compound	space group	functional	calculated E_gap [eV]
Cs3AlS3	C2/m	HSE06 hybrid DFT	3.8
Sc₂KF₇	C2/m, #12	GW (G0W0@r2SCAN)	11.0
Sn₂Zr₂S₇	R3̄m, #166	HSE06 hybrid DFT	0.0
YBaS₂	Fd3̄m, #227	r2SCAN meta-GGA	0.0